Within LAK + Boltzmann transport with a constant mean free path, nickeline (NiAs) [P63/mmc] (r2SCAN structure) (remark: not checked against measurements; the lattice has imaginary phonons at 295 K in one or more functionals) is found to have a transverse orbital magnetoresistance Δρ/ρ (averaged over three axes, with field times mean free path at 100 T nm) of 0.75 %, a transverse orbital magnetoresistance Δρ/ρ (averaged over three axes, with field times mean free path at 1000 T nm) of 24 %, a longitudinal orbital magnetoresistance Δρ/ρ (averaged over three axes, with field times mean free path at 100 T nm) of 0.47 % and a longitudinal orbital magnetoresistance Δρ/ρ (averaged over three axes, with field times mean free path at 1000 T nm) of 9.6 %.

CsCl-type PdBe (r²SCAN geometry) was studied in LAK + Boltzmann transport with a constant mean free path (remark: not checked against measurements; the lattice has imaginary phonons at 295 K in one or more functionals), where its transverse orbital magnetoresistance Δρ/ρ (averaged over three axes, with field times mean free path at 100 T nm) equals 0.67 %, its transverse orbital magnetoresistance Δρ/ρ (averaged over three axes, with field times mean free path at 1000 T nm) equals 21 %, its longitudinal orbital magnetoresistance Δρ/ρ (averaged over three axes, with field times mean free path at 100 T nm) equals 0.076 % and its longitudinal orbital magnetoresistance Δρ/ρ (averaged over three axes, with field times mean free path at 1000 T nm) equals 2.3 %.

Within LAK + Boltzmann transport with a constant mean free path, La2CuGe6 [Amm2, No. 38] (r2SCAN-relaxed structure, b < a < c) (remark: not checked against measurements) is found to have a transverse orbital magnetoresistance Δρ/ρ (averaged over three axes, with field times mean free path at 100 T nm) of 3.7 %, a transverse orbital magnetoresistance Δρ/ρ (averaged over three axes, with field times mean free path at 1000 T nm) of 95 %, a longitudinal orbital magnetoresistance Δρ/ρ (averaged over three axes, with field times mean free path at 100 T nm) of 1.4 % and a longitudinal orbital magnetoresistance Δρ/ρ (averaged over three axes, with field times mean free path at 1000 T nm) of 19 %.

Within r2SCAN+SOC + Boltzmann transport with a constant mean free path, CaPtIn [Pnma, No. 62] (r2SCAN-relaxed structure, b < a < c) (remark: not checked against measurements) is found to have a transverse orbital magnetoresistance Δρ/ρ (averaged over three axes, with field times mean free path at 100 T nm) of 2.6 %, a transverse orbital magnetoresistance Δρ/ρ (averaged over three axes, with field times mean free path at 1000 T nm) of 60 %, a longitudinal orbital magnetoresistance Δρ/ρ (averaged over three axes, with field times mean free path at 100 T nm) of 0.93 % and a longitudinal orbital magnetoresistance Δρ/ρ (averaged over three axes, with field times mean free path at 1000 T nm) of 18 %.

fluorite-type PtSn2 [Fm-3m, No. 225] (r²SCAN geometry) was studied in HSE06 + Boltzmann transport with a constant mean free path (remark: not checked against measurements), where its transverse orbital magnetoresistance Δρ/ρ (averaged over three axes, with field times mean free path at 100 T nm) equals 0.97 %, its transverse orbital magnetoresistance Δρ/ρ (averaged over three axes, with field times mean free path at 1000 T nm) equals 33 %, its longitudinal orbital magnetoresistance Δρ/ρ (averaged over three axes, with field times mean free path at 100 T nm) equals 0.49 % and its longitudinal orbital magnetoresistance Δρ/ρ (averaged over three axes, with field times mean free path at 1000 T nm) equals 8.3 %.

Within r2SCAN + Boltzmann transport with a constant mean free path, LaCu2Sn2 [P4/nmm, No. 129] (r²SCAN geometry) (remark: not checked against measurements) is found to have a transverse orbital magnetoresistance Δρ/ρ (averaged over three axes, with field times mean free path at 100 T nm) of 4.4 %, a transverse orbital magnetoresistance Δρ/ρ (averaged over three axes, with field times mean free path at 1000 T nm) of 73 %, a longitudinal orbital magnetoresistance Δρ/ρ (averaged over three axes, with field times mean free path at 100 T nm) of 2.4 % and a longitudinal orbital magnetoresistance Δρ/ρ (averaged over three axes, with field times mean free path at 1000 T nm) of 31 %.

Within HSE06 + Boltzmann transport with a constant mean free path, Li2PdH2 [I4/mmm, No. 139] (r²SCAN geometry) (remark: not checked against measurements) is found to have a transverse orbital magnetoresistance Δρ/ρ (averaged over three axes, with field times mean free path at 100 T nm) of 0.87 %, a transverse orbital magnetoresistance Δρ/ρ (averaged over three axes, with field times mean free path at 1000 T nm) of 44 %, a longitudinal orbital magnetoresistance Δρ/ρ (averaged over three axes, with field times mean free path at 100 T nm) of 1.1 % and a longitudinal orbital magnetoresistance Δρ/ρ (averaged over three axes, with field times mean free path at 1000 T nm) of 54 %.

La7Os4C9 [C2/m, No. 12] (crystal structure from r²SCAN, cell edges b, c, a in order of increasing length) was studied in HSE06 + Boltzmann transport with a constant mean free path (remark: not checked against measurements), where its transverse orbital magnetoresistance Δρ/ρ (averaged over three axes, with field times mean free path at 100 T nm) equals 0.93 %, its transverse orbital magnetoresistance Δρ/ρ (averaged over three axes, with field times mean free path at 1000 T nm) equals 26 %, its longitudinal orbital magnetoresistance Δρ/ρ (averaged over three axes, with field times mean free path at 100 T nm) equals 0.59 % and its longitudinal orbital magnetoresistance Δρ/ρ (averaged over three axes, with field times mean free path at 1000 T nm) equals 26 %.

Within LAK + Boltzmann transport with a constant mean free path, TiIr [P4/mmm, No. 123] (r²SCAN geometry) (remark: not checked against measurements; the lattice has imaginary phonons at 295 K in one or more functionals) is found to have a transverse orbital magnetoresistance Δρ/ρ (averaged over three axes, with field times mean free path at 100 T nm) of 0.40 %, a transverse orbital magnetoresistance Δρ/ρ (averaged over three axes, with field times mean free path at 1000 T nm) of 17 %, a longitudinal orbital magnetoresistance Δρ/ρ (averaged over three axes, with field times mean free path at 100 T nm) of 0.11 % and a longitudinal orbital magnetoresistance Δρ/ρ (averaged over three axes, with field times mean free path at 1000 T nm) of 3.4 %.

Within r2SCAN + Boltzmann transport with a constant mean free path, YNiAl [P-62m, No. 189] (r²SCAN geometry) (remark: not checked against measurements) is found to have a transverse orbital magnetoresistance Δρ/ρ (averaged over three axes, with field times mean free path at 100 T nm) of 2.2 %, a transverse orbital magnetoresistance Δρ/ρ (averaged over three axes, with field times mean free path at 1000 T nm) of 56 %, a longitudinal orbital magnetoresistance Δρ/ρ (averaged over three axes, with field times mean free path at 100 T nm) of 1.2 % and a longitudinal orbital magnetoresistance Δρ/ρ (averaged over three axes, with field times mean free path at 1000 T nm) of 26 %.

Within LAK + Boltzmann transport with a constant mean free path, stumpflite (PtSb) (r²SCAN geometry) (remark: not checked against measurements) is found to have a transverse orbital magnetoresistance Δρ/ρ (averaged over three axes, with field times mean free path at 100 T nm) of 1.8 %, a transverse orbital magnetoresistance Δρ/ρ (averaged over three axes, with field times mean free path at 1000 T nm) of 39 %, a longitudinal orbital magnetoresistance Δρ/ρ (averaged over three axes, with field times mean free path at 100 T nm) of 0.57 % and a longitudinal orbital magnetoresistance Δρ/ρ (averaged over three axes, with field times mean free path at 1000 T nm) of 11 %.

Within HSE06 + Boltzmann transport with a constant mean free path, Al5Mo [R-3c, No. 167] (r²SCAN geometry) (remark: not checked against measurements) is found to have a transverse orbital magnetoresistance Δρ/ρ (averaged over three axes, with field times mean free path at 100 T nm) of 1.9 %, a transverse orbital magnetoresistance Δρ/ρ (averaged over three axes, with field times mean free path at 1000 T nm) of 32 %, a longitudinal orbital magnetoresistance Δρ/ρ (averaged over three axes, with field times mean free path at 100 T nm) of 0.87 % and a longitudinal orbital magnetoresistance Δρ/ρ (averaged over three axes, with field times mean free path at 1000 T nm) of 17 %.

Within PBEsol + Boltzmann transport with a constant mean free path, ZrBe2 [P6/mmm, No. 191] (r²SCAN geometry) (remark: not checked against measurements; the lattice has imaginary phonons at 295 K in one or more functionals) is found to have a transverse orbital magnetoresistance Δρ/ρ (averaged over three axes, with field times mean free path at 100 T nm) of 0.28 %, a transverse orbital magnetoresistance Δρ/ρ (averaged over three axes, with field times mean free path at 1000 T nm) of 13 %, a longitudinal orbital magnetoresistance Δρ/ρ (averaged over three axes, with field times mean free path at 100 T nm) of 0.10 % and a longitudinal orbital magnetoresistance Δρ/ρ (averaged over three axes, with field times mean free path at 1000 T nm) of 4.5 %.

Ni3Te2 [P2_1/m, No. 11] (r2SCAN-relaxed structure, b < a < c) was studied in PBEsol + Boltzmann transport with a constant mean free path (remark: not checked against measurements), where its transverse orbital magnetoresistance Δρ/ρ (averaged over three axes, with field times mean free path at 100 T nm) equals 2.6 %, its transverse orbital magnetoresistance Δρ/ρ (averaged over three axes, with field times mean free path at 1000 T nm) equals 58 %, its longitudinal orbital magnetoresistance Δρ/ρ (averaged over three axes, with field times mean free path at 100 T nm) equals 1.4 % and its longitudinal orbital magnetoresistance Δρ/ρ (averaged over three axes, with field times mean free path at 1000 T nm) equals 28 %.

Within PBEsol + Boltzmann transport with a constant mean free path, 1T'-tantalum ditelluride [C2/m, No. 12] (crystal structure from r²SCAN, cell edges b, c, a in order of increasing length) (remark: not checked against measurements; without dispersion, so weakly bound layers or chains may lie too far apart) is found to have a transverse orbital magnetoresistance Δρ/ρ (averaged over three axes, with field times mean free path at 100 T nm) of 3.5 %, a transverse orbital magnetoresistance Δρ/ρ (averaged over three axes, with field times mean free path at 1000 T nm) of 68 %, a longitudinal orbital magnetoresistance Δρ/ρ (averaged over three axes, with field times mean free path at 100 T nm) of 2.4 % and a longitudinal orbital magnetoresistance Δρ/ρ (averaged over three axes, with field times mean free path at 1000 T nm) of 35 %.

Chevrel LiMo6Se8 (r²SCAN geometry) was studied in HSE06 + Boltzmann transport with a constant mean free path (remark: not checked against measurements), where its transverse orbital magnetoresistance Δρ/ρ (averaged over three axes, with field times mean free path at 100 T nm) equals 1.2 %, its transverse orbital magnetoresistance Δρ/ρ (averaged over three axes, with field times mean free path at 1000 T nm) equals 37 %, its longitudinal orbital magnetoresistance Δρ/ρ (averaged over three axes, with field times mean free path at 100 T nm) equals 0.65 % and its longitudinal orbital magnetoresistance Δρ/ρ (averaged over three axes, with field times mean free path at 1000 T nm) equals 17 %.

Zr5Sb4 [P63/mcm] (r2SCAN structure) was studied in r2SCAN+SOC + Boltzmann transport with a constant mean free path (remark: not checked against measurements), where its transverse orbital magnetoresistance Δρ/ρ (averaged over three axes, with field times mean free path at 100 T nm) equals 3.6 %, its transverse orbital magnetoresistance Δρ/ρ (averaged over three axes, with field times mean free path at 1000 T nm) equals 61 %, its longitudinal orbital magnetoresistance Δρ/ρ (averaged over three axes, with field times mean free path at 100 T nm) equals 1.7 % and its longitudinal orbital magnetoresistance Δρ/ρ (averaged over three axes, with field times mean free path at 1000 T nm) equals 23 %.

Nb3B4 [Immm, No. 71] (structure optimized with r2SCAN, axes chosen so that c > b > a) was studied in PBEsol + Boltzmann transport with a constant mean free path (remark: not checked against measurements), where its transverse orbital magnetoresistance Δρ/ρ (averaged over three axes, with field times mean free path at 100 T nm) equals 1.7 %, its transverse orbital magnetoresistance Δρ/ρ (averaged over three axes, with field times mean free path at 1000 T nm) equals 40 %, its longitudinal orbital magnetoresistance Δρ/ρ (averaged over three axes, with field times mean free path at 100 T nm) equals 1.0 % and its longitudinal orbital magnetoresistance Δρ/ρ (averaged over three axes, with field times mean free path at 1000 T nm) equals 20 %.

Within PBEsol + Boltzmann transport with a constant mean free path, Zr5CdPb3 [P6_3/mcm, No. 193] (r²SCAN geometry) (remark: not checked against measurements) is found to have a transverse orbital magnetoresistance Δρ/ρ (averaged over three axes, with field times mean free path at 100 T nm) of 3.5 %, a transverse orbital magnetoresistance Δρ/ρ (averaged over three axes, with field times mean free path at 1000 T nm) of 76 %, a longitudinal orbital magnetoresistance Δρ/ρ (averaged over three axes, with field times mean free path at 100 T nm) of 2.1 % and a longitudinal orbital magnetoresistance Δρ/ρ (averaged over three axes, with field times mean free path at 1000 T nm) of 30 %.

Within HSE06 + Boltzmann transport with a constant mean free path, ZrTiAs [I4/mmm, No. 139] (r²SCAN geometry) (remark: not checked against measurements) is found to have a transverse orbital magnetoresistance Δρ/ρ (averaged over three axes, with field times mean free path at 100 T nm) of 2.7 %, a transverse orbital magnetoresistance Δρ/ρ (averaged over three axes, with field times mean free path at 1000 T nm) of 72 %, a longitudinal orbital magnetoresistance Δρ/ρ (averaged over three axes, with field times mean free path at 100 T nm) of 1.4 % and a longitudinal orbital magnetoresistance Δρ/ρ (averaged over three axes, with field times mean free path at 1000 T nm) of 26 %.

Pd5HgAs [P4/mmm, No. 123] (r²SCAN geometry) was studied in r2SCAN+SOC + Boltzmann transport with a constant mean free path (remark: not checked against measurements), where its transverse orbital magnetoresistance Δρ/ρ (averaged over three axes, with field times mean free path at 100 T nm) equals 1.6 %, its transverse orbital magnetoresistance Δρ/ρ (averaged over three axes, with field times mean free path at 1000 T nm) equals 43 %, its longitudinal orbital magnetoresistance Δρ/ρ (averaged over three axes, with field times mean free path at 100 T nm) equals 0.67 % and its longitudinal orbital magnetoresistance Δρ/ρ (averaged over three axes, with field times mean free path at 1000 T nm) equals 17 %.

Within r2SCAN + Boltzmann transport with a constant mean free path, Ba2MgIr4Ge4 [Cmcm, No. 63] (r2SCAN-relaxed structure, b < a < c) (remark: not checked against measurements) is found to have a transverse orbital magnetoresistance Δρ/ρ (averaged over three axes, with field times mean free path at 100 T nm) of 3.6 %, a transverse orbital magnetoresistance Δρ/ρ (averaged over three axes, with field times mean free path at 1000 T nm) of 96 %, a longitudinal orbital magnetoresistance Δρ/ρ (averaged over three axes, with field times mean free path at 100 T nm) of 2.2 % and a longitudinal orbital magnetoresistance Δρ/ρ (averaged over three axes, with field times mean free path at 1000 T nm) of 37 %.

Pt5CdP [P4/mmm] (r2SCAN structure) was studied in HSE06 + Boltzmann transport with a constant mean free path (remark: not checked against measurements), where its transverse orbital magnetoresistance Δρ/ρ (averaged over three axes, with field times mean free path at 100 T nm) equals 1.6 %, its transverse orbital magnetoresistance Δρ/ρ (averaged over three axes, with field times mean free path at 1000 T nm) equals 34 %, its longitudinal orbital magnetoresistance Δρ/ρ (averaged over three axes, with field times mean free path at 100 T nm) equals 0.58 % and its longitudinal orbital magnetoresistance Δρ/ρ (averaged over three axes, with field times mean free path at 1000 T nm) equals 13 %.

Within PBEsol + Boltzmann transport with a constant mean free path, NbRhSi [Pnma, No. 62] (r2SCAN-relaxed structure, b < a < c) (remark: not checked against measurements) is found to have a transverse orbital magnetoresistance Δρ/ρ (averaged over three axes, with field times mean free path at 100 T nm) of 2.6 %, a transverse orbital magnetoresistance Δρ/ρ (averaged over three axes, with field times mean free path at 1000 T nm) of 87 %, a longitudinal orbital magnetoresistance Δρ/ρ (averaged over three axes, with field times mean free path at 100 T nm) of 1.1 % and a longitudinal orbital magnetoresistance Δρ/ρ (averaged over three axes, with field times mean free path at 1000 T nm) of 23 %.